DFT results

Compound  Space group  Theory  Width of the clear window above the lowest plasmon [eV]  Width of the hyperbolic range of photon energy [eV]  Chroma C*  Lightness L*  Redness a*  Yellowness b*
InSn₅Ta₂S₄  P-6m2  r2SCAN+rVV10  0.00  0.46  6  86  1  6
LuHfN2  R-3m  r2SCAN meta-GGA  0.44  0.00  93  88  -8  93